Calculations on a (110)-oriented Y2NiZn surface (P4/mmm) (7.2 Å film) with r²SCAN yield an avg. NN distance rNN of 2.879 Å, a separation of the film's two opposite outermost atomic planes of 4.887 Å and a minimum interatomic distance of 2.692 Å.
Calculations on Ge substituting for B in Sr3B2O6 (R-3c) (1 in 8) with r²SCAN yield a theoretical largest energy gap near the Fermi level of 2.405 eV and a theoretical ε(lowest unoccupied) − ε(highest occupied) of 1.308 eV.
Calculations on Fe6IrAl (C2/m) with HSE06 yield an average volume per atom of 13 Å³ per atom.
With r²SCAN, we obtain for the V_{Sb}^0 defect (site 4 of 4) in Al8PAs3Sb4 (Pm) (32-atom cell) an average nearest-neighbor outward relaxation at the defect site of -0.235 Å and a max. displacement of host atoms of 0.812 Å.
Calculations on the H_{i}^0 defect in RbLiSnF6 (P312) (27-atom cell) with r2SCAN+D3(BJ)-ATM yield a M_tot per cell of 1 Bohr magnetons and a maximum local spin moment of 0.158 Bohr magnetons.
With DD-r2SCANH, we obtain for rhombohedral BaTiO3 a theoretical largest energy gap near the Fermi level of 4.046 eV and a theoretical ε(lowest unoccupied) − ε(highest occupied) of 4.046 eV. In the lab, BaTiO3 (P4mm) shows a band gap of 3.3 eV (n-type).
With r²SCAN, we obtain for Cu4TlIn3Te8 (C2) (remark: doubtful: it includes the strain energy of another functional's geometry) a formation energy from the elements of -0.3 eV atom⁻¹.
Calculations on the (110) surface of TaNiAl2 (P4/mmm) (10.0 Å film) with PBEsol yield a specific surface energy of 2.1 J/m^2.
With PBEsol, we obtain for Mg4Zn3Cd3Se8Te2 (Cm) a Zn–neighbour distance averaged over the 4 closest atoms of 2.481 Å and a Cd–neighbour distance averaged over the 4 closest atoms of 2.645 Å.
Calculations on Br substituting for S in zinc-blende BeS (F-43m) (12.5% Br) with LDA yield a theoretical largest energy gap near the Fermi level of 3.327 eV and a theoretical ε(lowest unoccupied) − ε(highest occupied) of 0.000 eV. In the lab, undoped BeS (F-43m) shows a band gap of 5.5 eV.
Calculations on the Hf_{Nb} defect in NbRhNi4 (F-43m) (1 in 4) with r²SCAN yield a substitution energy E_sub of -0.9 eV.
Calculations on the V_{La}^0 defect (site 2 of 2) in La3TiPd12 (P4/mmm) (32-atom cell) with r²SCAN yield an average nearest-neighbor outward relaxation at the defect site of -0.084 Å and a max. displacement of host atoms of 0.196 Å.
Calculations on a (001)-oriented NdSbTe surface (P4/nmm) (9.2 Å film) with MACE-MPA-0 (machine-learned potential) yield a specific surface energy of 0.3 J/m^2.
With WC, we obtain for SrAl2S2Se2 (Cccm) an average volume per atom of 25 Å³ per atom.
With BEEF-vdW, we obtain for the Cr_{Ti} defect in half-Heusler TiPtGe (1 in 8) a M_tot per cell of 2 Bohr magnetons and a maximum local spin moment of 2.586 Bohr magnetons.
Calculations on the P_{Se} defect (site 1 of 3) in Sc4SSe5 (C2/m) (1 in 15) with BEEF-vdW yield a D(E) averaged from about 0.4 eV below to about 0.4 eV above EF of 0.210 states/eV per atom.